Calculated properties

scalar-relativistic PBE0 predicts that an isolated neutral Na–Tl atom pair (lowest electronic state found, relative to the separate atoms) (remark: not checked against measurements; lacks spin-orbit coupling, which matters here) has an interaction energy at a separation of 2.6 Å of -0.208 eV and an interaction energy at a separation of 2.8 Å of -0.526 eV.
scalar-relativistic LDA gives an isolated pair of neutral Ne and Xe atoms (lowest electronic state found, relative to the separate atoms) (remark: the same calculation in r2SCAN missed its lab check on noble gases' repulsion below 80 eV) an interaction energy at a separation of 1.1 Å of 60.58 eV, an interaction energy at a separation of 1.2 Å of 40.67 eV, an interaction energy at a separation of 1.3 Å of 28.28 eV, an interaction energy at a separation of 1.4 Å of 20.24 eV, an interaction energy at a separation of 1.5 Å of 14.73 eV and an interaction energy at a separation of 1.6 Å of 10.77 eV.
scalar-relativistic CCSD(T) predicts that an isolated neutral Li–Si atom pair (lowest electronic state found, relative to the separate atoms) (remark: not checked against measurements) has an interaction energy at a separation of 1.2 Å of 8.455 eV, an interaction energy at a separation of 1.3 Å of 6.107 eV, an interaction energy at a separation of 1.4 Å of 4.336 eV, an interaction energy at a separation of 1.5 Å of 2.671 eV, an interaction energy at a separation of 1.6 Å of 1.296 eV and an interaction energy at a separation of 1.8 Å of -0.476 eV.
scalar-relativistic ωB97M-V gives an isolated neutral S–Re atom pair (lowest electronic state found, relative to the separate atoms) (remark: not checked against measurements; lacks spin-orbit coupling, which matters here) an interaction energy at a separation of 1 Å of 125.6 eV, an interaction energy at a separation of 1.1 Å of 78.71 eV, an interaction energy at a separation of 1.2 Å of 49.53 eV, an interaction energy at a separation of 1.3 Å of 29.70 eV, an interaction energy at a separation of 1.4 Å of 16.93 eV and an interaction energy at a separation of 1.5 Å of 8.712 eV.
scalar-relativistic Hartree-Fock gives an isolated neutral P–Ag atom pair (lowest electronic state found, relative to the separate atoms) (remark: not checked against measurements) an interaction energy at a separation of 0.6 Å of 751.4 eV, an interaction energy at a separation of 0.7 Å of 461.7 eV, an interaction energy at a separation of 0.8 Å of 287.6 eV, an interaction energy at a separation of 0.9 Å of 174.2 eV, an interaction energy at a separation of 1 Å of 106.8 eV and an interaction energy at a separation of 1.1 Å of 67.20 eV.
scalar-relativistic r2SCAN predicts that an isolated neutral N–Ag atom pair (lowest electronic state found, relative to the separate atoms) (remark: not checked against measurements) has an interaction energy at a separation of 0.15 Å of 10780.6 eV, an interaction energy at a separation of 0.2 Å of 6307.2 eV, an interaction energy at a separation of 0.25 Å of 3937.4 eV, an interaction energy at a separation of 0.3 Å of 2570.6 eV, an interaction energy at a separation of 0.35 Å of 1754.9 eV and an interaction energy at a separation of 0.4 Å of 1248.4 eV.
scalar-relativistic LDA gives an isolated neutral K–Te atom pair (lowest electronic state found, relative to the separate atoms) (remark: not checked against measurements) an interaction energy at a separation of 2 Å of 2.688 eV, an interaction energy at a separation of 2.2 Å of 0.023 eV, an interaction energy at a separation of 2.4 Å of -1.357 eV and an interaction energy at a separation of 2.6 Å of -2.015 eV.
scalar-relativistic PBE0 predicts that an isolated neutral Ba–Bi atom pair (lowest electronic state found, relative to the separate atoms) (remark: not checked against measurements; lacks spin-orbit coupling, which matters here) has an interaction energy at a separation of 1.2 Å of 180.0 eV, an interaction energy at a separation of 1.3 Å of 124.4 eV, an interaction energy at a separation of 1.4 Å of 87.16 eV, an interaction energy at a separation of 1.5 Å of 61.49 eV, an interaction energy at a separation of 1.6 Å of 43.28 eV and an interaction energy at a separation of 1.8 Å of 21.07 eV.
scalar-relativistic ωB97M-V gives an isolated neutral Kr–Mo atom pair (lowest electronic state found, relative to the separate atoms) (remark: not checked against measurements) an interaction energy at a separation of 3.5 Å of 0.063 eV.
scalar-relativistic ωB97M-V gives an isolated pair of neutral Se and Sb atoms (lowest electronic state found, relative to the separate atoms) (remark: not checked against measurements) an interaction energy at a separation of 1.3 Å of 55.76 eV, an interaction energy at a separation of 1.4 Å of 36.35 eV, an interaction energy at a separation of 1.5 Å of 23.02 eV, an interaction energy at a separation of 1.6 Å of 13.81 eV, an interaction energy at a separation of 1.8 Å of 3.277 eV and an interaction energy at a separation of 2 Å of -1.243 eV.
scalar-relativistic ωB97M-V predicts that an isolated pair of neutral Si and Ni atoms (lowest electronic state found, relative to the separate atoms) (remark: not checked against measurements) has an interaction energy at a separation of 0.5 Å of 768.1 eV, an interaction energy at a separation of 0.6 Å of 443.0 eV, an interaction energy at a separation of 0.7 Å of 262.3 eV, an interaction energy at a separation of 0.8 Å of 150.8 eV, an interaction energy at a separation of 0.9 Å of 87.15 eV and an interaction energy at a separation of 1 Å of 51.59 eV.
scalar-relativistic MP2 predicts that an isolated neutral S–Y atom pair (lowest electronic state found, relative to the separate atoms) (remark: not checked against measurements; less sure, as one determinant describes the pair poorly) has an interaction energy at a separation of 1.2 Å of 51.11 eV.
scalar-relativistic MP2 predicts that an isolated pair of neutral H and La atoms (lowest electronic state found, relative to the separate atoms) (remark: not checked against measurements) has an interaction energy at a separation of 0.35 Å of 349.9 eV, an interaction energy at a separation of 0.4 Å of 254.1 eV, an interaction energy at a separation of 0.45 Å of 190.7 eV, an interaction energy at a separation of 0.5 Å of 146.5 eV, an interaction energy at a separation of 0.6 Å of 89.18 eV and an interaction energy at a separation of 0.7 Å of 55.35 eV.
scalar-relativistic r2SCAN predicts that an isolated pair of neutral O and Mg atoms (lowest electronic state found, relative to the separate atoms) (remark: not checked against measurements) has an interaction energy at a separation of 0.07 Å of 12393.9 eV, an interaction energy at a separation of 0.1 Å of 7348.1 eV, an interaction energy at a separation of 0.125 Å of 5156.7 eV, an interaction energy at a separation of 0.15 Å of 3806.2 eV, an interaction energy at a separation of 0.2 Å of 2302.8 eV and an interaction energy at a separation of 0.25 Å of 1507.8 eV.
scalar-relativistic r2SCAN gives an isolated neutral C–Sc atom pair (lowest electronic state found, relative to the separate atoms) (remark: not checked against measurements) an interaction energy at a separation of 0.8 Å of 61.09 eV, an interaction energy at a separation of 0.9 Å of 33.75 eV, an interaction energy at a separation of 1 Å of 18.15 eV, an interaction energy at a separation of 1.1 Å of 9.232 eV, an interaction energy at a separation of 1.2 Å of 3.996 eV and an interaction energy at a separation of 1.3 Å of 0.773 eV.
scalar-relativistic CCSD(T) predicts that an isolated neutral S–In atom pair (lowest electronic state found, relative to the separate atoms) (remark: not checked against measurements) has an interaction energy at a separation of 1.3 Å of 32.78 eV, an interaction energy at a separation of 1.4 Å of 20.79 eV, an interaction energy at a separation of 1.5 Å of 12.48 eV, an interaction energy at a separation of 1.6 Å of 6.759 eV, an interaction energy at a separation of 1.8 Å of 0.331 eV and an interaction energy at a separation of 2 Å of -2.254 eV.